Calculated properties

LaIr2AsSi (space group I4mm) by r2SCAN+rVV10 => volume 18 Å3/atom